Simulation summary

HSE gives a (100)-oriented film of ZrTiAg (about 9 Å thick, with Cu for the outermost Ag) (remark: doubtful) a work function Φ of 3.5 eV. DFT-LDA predicts that the TaPt(110) surface (P4/nmm, #129) (7.1 Å film) has a work function Φ of 4.7 eV. r²SCAN predicts that the SrMg2Au(110) surface (Cmcm, #63) (4.1 Å film) (remark: doubtful) has a work function Φ of 3.1 eV. GGA-PBEsol predicts that the (100) surface of FePt3 (I4/mmm) (5.8 Å film) has a work function Φ of 5.3 eV. HSE gives the CoPtCu4(10-10) surface (P-3m1, #164) (4.5 Å film) a work function Φ of 4.6 eV. r2SCAN+SOC predicts that the YRh3P(100) surface (I4mm, #107) (5.9 Å film) has a work function Φ of 4.2 eV. r²SCAN predicts that a (010) film of ScZrZn2 (about 14 Å thick ({110} on the underlying cubic axes), with Y for the outermost Sc) has a work function Φ of 3.5 eV. r2SCAN+SOC gives the In4SnTe5(100) surface (I4/mmm, #139) (8.8 Å film) a work function Φ of 4.5 eV. HSE predicts that the ScCo4Sb2(100) surface (P4_2/mnm, #136) (10.9 Å film) (remark: doubtful) has a work function Φ of 4.4 eV. HSE predicts that a (101)-oriented film of Mg3AuAg2 (about 9 Å thick ({310} on the underlying cubic axes), with Cd for the outermost Ag) has a work function Φ of 3.6 eV. r²SCAN predicts that the Ca2IrZn6(0001) surface (P-3m1, #164) (6.0 Å film) has a work function Φ of 4.1 eV. r2SCAN+SOC gives the YAu4Sn(101) surface (P4/mmm, #123) (13.5 Å film) a work function Φ of 4.6 eV. GGA-PBEsol predicts that the (100) surface of NiS2 (nickel disulfide) (Pnnm, #58) (18.1 Å film) has a work function Φ of 5.2 eV. MS-B86bl gives the (101) surface of VRh (P4/mmm) (8.7 Å film) a work function Φ of 4.6 eV. HSE12s gives a (10-10)-oriented film of Ta2W9Mo (about 8 Å thick ({211} on the underlying cubic axes)) a work function Φ of 4.3 eV. DFT-LDA gives the NbVFe2(110) surface (P4/mmm, #123) (3.9 Å film) (remark: doubtful) a work function Φ of 4.1 eV.